## N on O's site in amorphous In-Ga-Zn oxide (In:Ga:Zn = 2:1:3), mean over sites, Fermi level at the conduction band minimum, against ½N2 and ½O2
HISS results
remark: a learned potential made the glass; not checked against measurements, and a related check on crystals missed; a single hole may be bound too weakly
defect formation energy E^f[X^q] for q = 0: 4.82 eV

## amorphous InGaZnO4 (cooled at 270 K/ps), O atom (bonded to 1 In, 2 Ga and 1 Zn; 3.08 Å from the defect) at an O vacancy (charge 0; the missing O was bonded to 2 In and 1 Ga; nearest metals Ga at 1.6 Å, In at 1.7 Å, In at 2.5 Å, In at 3.5 Å and In at 3.5 Å)
DFT-r2SCAN results
remark: such values missed their lab check; a learned potential made the glass
nuclear quadrupole coupling constant C_Q of ¹⁷O: -0.60 MHz
asymmetry η_Q of the quadrupole coupling tensor: 0.71